r²SCAN+U predicts that AgNiF3 (Pnma) has a density of 6.11 g cm⁻³ and a ΔE vs. competing phases of -8 meV/atom.

DFT-r2SCAN gives MgRhIr2Zn6 (Cmmm) a density of 10.82 g cm⁻³, a ΔE vs. competing phases of 76 meV/atom, a cohesive energy per atom of 3.31 eV per atom and a N(E_F) of 0.33 per eV per atom.

DFT-r2SCAN predicts that HfBeSi (P6_3/mmc) has an enthalpy of formation of -0.68 eV per atom.

r²SCAN+U gives ZnCoO2 (I-42d) a net spin moment of 0.00 μB per atom.

DFT-r2SCAN predicts that Ba3Ni3As4 (C2/m) (no spin) has a calculated E_g of 0.00 eV.

DFT-r2SCAN predicts that Ba4TiNb3O12 (Im-3m) has a volume of 13.5 A^3/atom.

r²SCAN+U+rVV10 predicts that MoOBr2 (P42/mcm) has a density of 4.89 g cm⁻³ and a ΔE vs. competing phases of 50 meV/atom.

DFT-r2SCAN predicts that CaAgCuCl4 (C2/m) has a density of 3.51 g cm⁻³, a ΔE vs. competing phases of 31 meV/atom and a cohesive energy per atom of 3.51 eV per atom.

r²SCAN+rVV10 gives Sn3As4 (I-42m) (no spin) an enthalpy of formation of -0.07 eV per atom.

DFT-r2SCAN predicts that TiCrB3 (Cmcm) has a volume of 8.5 A^3/atom.

DFT-r2SCAN predicts that Co4Pt (I4/m) has a compression modulus of 206 GPa.

r²SCAN+rVV10 predicts that CO2 (Pa-3) has a density of 1.81 g cm⁻³, a ΔE vs. competing phases of -217 meV/atom and a cohesive energy per atom of 5.85 eV per atom. In experiments on it, the density is 1.562 g/cm³ (solid, 194.65 K, dry ice).

diffusion Monte Carlo on cohesion (with LDA's fixed nodes) gives Na26Al2P6Te7 (P-3) a DMC atomization energy per atom of 2.56 eV per atom.

HSE06 without dispersion (on r²SCAN+rVV10's structures) predicts that ZnS2 (zinc disulfide) (P6_3/mmc) (scheme: MBD-FI, parts: layers) has a HSE06 exfoliation energy without dispersion correction of -0.2 meV Å⁻².

r²SCAN+rVV10 gives BAsO3Se (C2/m) a density of 3.71 g cm⁻³, a ΔE vs. competing phases of 135 meV/atom, a cohesive energy per atom of 4.92 eV per atom and a N(E_F) of 0.06 per eV per atom.

r²SCAN+rVV10 predicts that Zn2SiO3Se (I4/mmm) has a volume of 16.1 A^3/atom.

DFT-r2SCAN predicts that Mo3MnFe2NH2 (Fd-3m) has a maximum magnetic moment on an individual atom of 3.15 Bohr magnetons, a spontaneous magnetization of 0.27 T, an absolute DOS spin polarization at E_F of 36 % and a ferromagnetic stabilization energy relative to the lowest competing magnetic order of -66 meV per magnetic atom.

DFT-r2SCAN predicts that the (331) facet of cesium silver antimony chloride double perovskite (Fm-3m) (remark: perhaps lowered by a distortion) has a surface energy of 0.21 J/m^2.

r²SCAN+rVV10 gives RhZrSbSe5 (Pm) a net spin moment of 0.00 μB per atom.

DFT-r2SCAN gives DyMn2Co3 (P6_3mc) a density of 8.53 g cm⁻³, a ΔE vs. competing phases of 85 meV/atom and a N(E_F) of 0.34 per eV per atom.

r²SCAN+rVV10 gives PmP2O6Br (P4_32_12) a density of 3.61 g cm⁻³ and a ΔE vs. competing phases of 24 meV/atom.

DFT-r2SCAN predicts that SrSiF6 (strontium hexafluorosilicate) (R-3) has a volume of 13.7 A^3/atom.

r²SCAN+U+rVV10 gives Bi2Fe2O5 (P-1) a net spin moment of 0.00 μB per atom.

DFT-r2SCAN gives Mg6CoFe16CrO31N (P1) an elastic shear modulus of 73 GPa and a Young's modulus E of 192 GPa.